Simulation summary

Bi3Ca5F (I4/mcm), electron self-trapping by r2SCAN+rVV10 (remark: no self-trapped carrier was found) → energy gain of the trapped state over the delocalized state 0.00 eV
Ga5As3Se3 (Pmm2), electron self-trapping by r2SCAN+rVV10 (remark: no self-trapped carrier was found) → energy gain of the trapped state over the delocalized state 0.00 eV
Ba4Sb6O19 (I23), self-trapped hole (STH) by r2SCAN → energy gain of the trapped state over the delocalized state 0.92 eV, energy level above the valence band maximum 1.86 eV, lattice deformation energy 0.94 eV
Ba2CaAl2P4 (C2/m), self-trapped hole by r2SCAN+rVV10 (remark: no self-trapped carrier was found) → energy gain of the trapped state over the delocalized state 0.00 eV
CdCu2SiSe2S2 (C2), self-trapped hole (STH) by r2SCAN (remark: no self-trapped carrier was found) → energy gain of the trapped state over the delocalized state 0.00 eV
SnCaF6 (Fm-3m), self-trapped hole (STH) by r2SCAN → energy gain of the trapped state over the delocalized state 1.73 eV, energy level above the valence band maximum 4.13 eV, lattice deformation energy 2.40 eV, barrier height for site-to-site hopping 0.46 eV
Tb2BaS4 (Pnma), self-trapped hole (STH) by r2SCAN+rVV10 (remark: no self-trapped carrier was found) → energy gain of the trapped state over the delocalized state 0.00 eV
HfGeO4 (I41/a), self-trapped hole by r2SCAN → energy gain of the trapped state over the delocalized state 0.50 eV, energy level above the valence band maximum 1.56 eV, lattice deformation energy 1.06 eV, barrier height for site-to-site hopping 0.09 eV
Na2BeB2O5 (C2/c), self-trapped electron by r2SCAN → energy gain of the trapped state over the delocalized state 0.39 eV, level position below the CBM 2.83 eV, lattice deformation energy 2.44 eV
pyrite-type ruthenium diselenide, self-trapped hole (STH) by r2SCAN (remark: no self-trapped carrier was found) → energy gain of the trapped state over the delocalized state 0.00 eV
Y2SrSi3O10 (P-1), self-trapped hole (STH) by r2SCAN → energy gain of the trapped state over the delocalized state 1.02 eV, energy level above the valence band maximum 2.40 eV, lattice deformation energy 1.38 eV, barrier height for site-to-site hopping 0.44 eV
α-molybdenum(VI) oxide, electron self-trapping by r2SCAN+rVV10 → energy gain of the trapped state over the delocalized state 0.24 eV, level position below the CBM 0.73 eV, lattice deformation energy 0.49 eV